Calculated properties

Crystal, System, Method, Remark, Result
"substrate-free Hf0.5Zr0.5O2 film 8 cation layers thick, cut parallel to the (011) plane of the monoclinic P21/c crystal", "alternating Hf/Zr planes, under -3% in-plane biaxial strain, no adsorbates", r2SCAN+rVV10, not checked against measurements, mean cation Bader charge in cation layer 1 (counted from the face with the higher vacuum level) 2.58 e; mean cation Bader charge in cation layer 2 (counted from the face with the higher vacuum level) 2.62 e; mean cation Bader charge in cation layer 3 (counted from the face with the higher vacuum level) 2.66 e; mean cation Bader charge in cation layer 4 (counted from the face with the higher vacuum level) 2.65 e; mean cation Bader charge in cation layer 5 (counted from the face with the higher vacuum level) 2.65 e; mean cation Bader charge in cation layer 6 (counted from the face with the higher vacuum level) 2.66 e
"(11-20)-cut slab of B4 (wurtzite, P63mc) ZnO with 3 cationic layers and vacuum on both sides", adsorbate-free, r2SCAN+rVV10, not checked against measurements, "mean cation Bader charge in cation layer 1 (counted from the surface, mean of both faces) 1.21 e; mean cation Bader charge in cation layer 2 (counted from the surface, mean of both faces) 1.27 e"
a free-standing (110) film of 6 cation layers cut from tetragonal (P42/nmc) HfO2, "indexed on a 3.6 × 3.6 × 5.2 Å cell, with 1 H2O taken up on each face per 26 Å² cell", r2SCAN+rVV10, not checked against measurements; it may have no barrier to the lower form; sensitive to the arrangement of H; only metastable, mean cation Bader charge in cation layer 1 (counted from the face with the higher vacuum level) 2.64 e; mean cation Bader charge in cation layer 2 (counted from the face with the higher vacuum level) 2.67 e; mean cation Bader charge in cation layer 3 (counted from the face with the higher vacuum level) 2.66 e; mean cation Bader charge in cation layer 4 (counted from the face with the higher vacuum level) 2.66 e; mean cation Bader charge in cation layer 5 (counted from the face with the higher vacuum level) 2.67 e; mean cation Bader charge in cation layer 6 (counted from the face with the higher vacuum level) 2.64 e
"β-Ga2O3 film (C2/m phase, (-201) orientation, free-standing, 6 cation layers)", "indices based on a 12.2 × 3.0 × 5.8 Å unit cell, 2×1 supercell, coverage of 1 NH3 per 45 Å² on each side", r2SCAN+rVV10, not checked against measurements; sensitive to the arrangement of H, mean cation Bader charge in cation layer 1 (counted from the face with the higher vacuum level) 1.92 e; mean cation Bader charge in cation layer 2 (counted from the face with the higher vacuum level) 1.94 e; mean cation Bader charge in cation layer 3 (counted from the face with the higher vacuum level) 1.95 e; mean cation Bader charge in cation layer 4 (counted from the face with the higher vacuum level) 1.95 e; mean cation Bader charge in cation layer 5 (counted from the face with the higher vacuum level) 1.94 e; mean cation Bader charge in cation layer 6 (counted from the face with the higher vacuum level) 1.92 e
freestanding (100)-oriented rutile TiO2 (P42/mnm) film 10 cation layers thick, adsorbate-free, r2SCAN+rVV10, not checked against measurements, mean cation Bader charge in cation layer 1 (counted from the face with the higher vacuum level) 2.28 e; mean cation Bader charge in cation layer 2 (counted from the face with the higher vacuum level) 2.35 e; mean cation Bader charge in cation layer 3 (counted from the face with the higher vacuum level) 2.36 e; mean cation Bader charge in cation layer 4 (counted from the face with the higher vacuum level) 2.36 e; mean cation Bader charge in cation layer 5 (counted from the face with the higher vacuum level) 2.36 e; mean cation Bader charge in cation layer 6 (counted from the face with the higher vacuum level) 2.36 e
"(0001)-cut slab of B4 (wurtzite, P63mc) GaN with 4 cationic layers and vacuum on both sides", "2×2 surface unit cell (35 Å²) with 3 each of OH⁻ and H⁺ adsorbed on the positive and negative sides, respectively", r2SCAN+rVV10, not checked against measurements, mean cation Bader charge in cation layer 1 (counted from the polarization's positive face) 1.74 e; mean cation Bader charge in cation layer 2 (counted from the polarization's positive face) 1.66 e; mean cation Bader charge in cation layer 3 (counted from the polarization's positive face) 1.62 e; mean cation Bader charge in cation layer 4 (counted from the polarization's positive face) 1.63 e
"substrate-free ZrO2 film 6 cation layers thick, cut parallel to the (100) plane of the monoclinic P21/c crystal", "28 Å² surface cell, 1 × (one O swapped for 2 Cl) on each of the top and bottom faces", r2SCAN+rVV10, not checked against measurements, "mean cation Bader charge in cation layer 1 (counted from the surface, mean of both faces) 2.58 e; mean cation Bader charge in cation layer 2 (counted from the surface, mean of both faces) 2.67 e; mean cation Bader charge in cation layer 3 (counted from the surface, mean of both faces) 2.67 e"
free-standing (110) film of 10 cation layers cut from zinc blende (F-43m) AlN, "indices based on a 4.4 × 4.4 × 4.4 Å unit cell, 2×2 supercell, coverage of 3 H2O per 54 Å² on each side", r2SCAN+rVV10, not checked against measurements, "mean cation Bader charge in cation layer 1 (counted from the surface, mean of both faces) 2.43 e; mean cation Bader charge in cation layer 2 (counted from the surface, mean of both faces) 2.42 e; mean cation Bader charge in cation layer 3 (counted from the surface, mean of both faces) 2.40 e; mean cation Bader charge in cation layer 4 (counted from the surface, mean of both faces) 2.41 e; mean cation Bader charge in cation layer 5 (counted from the surface, mean of both faces) 2.41 e"
"unsupported 8-cation-layer slab model of the (0001) surface of α-Al2O3 (corundum, R-3c)", "indices in the a, b, c = 4.8, 4.8, 13.0 Å setting, adsorbate-free", r2SCAN+rVV10, not checked against measurements, "mean cation Bader charge in cation layer 1 (counted from the surface, mean of both faces) 2.48 e; mean cation Bader charge in cation layer 2 (counted from the surface, mean of both faces) 2.52 e; mean cation Bader charge in cation layer 3 (counted from the surface, mean of both faces) 2.52 e; mean cation Bader charge in cation layer 4 (counted from the surface, mean of both faces) 2.52 e"
free-standing (10-10) film of 2 cation layers cut from hexagonal (P-3m1) La2O3, "indices in the a, b, c = 3.9, 3.9, 6.1 Å setting, adsorbate-free", r2SCAN+rVV10, not checked against measurements; it may have no barrier to the lower form; only metastable, "mean cation Bader charge in cation layer 1 (counted from the surface, mean of both faces) 2.06 e"
freestanding (110)-oriented rutile GeO2 (P42/mnm) film 6 cation layers thick, adsorbate-free, r2SCAN+rVV10, not checked against measurements, "mean cation Bader charge in cation layer 1 (counted from the surface, mean of both faces) 2.51 e; mean cation Bader charge in cation layer 2 (counted from the surface, mean of both faces) 2.59 e; mean cation Bader charge in cation layer 3 (counted from the surface, mean of both faces) 2.59 e"